Simulation summary

## Al2O3 (01-12) [R-3c] with a Mo (100) [Im-3m] overlayer
r2SCAN+rVV10 with HSE06 band edges results
remark: this method failed a lab check: a barrier's change between two metals on one substrate
Schottky barrier Φ_n: 3.35 eV
Schottky barrier Φ_p: 4.84 eV

## Y3Ni2IrAl3 (P-62m, No. 189)
r²SCAN results
elastic shear modulus: 31 GPa
Young's modulus E: 85 GPa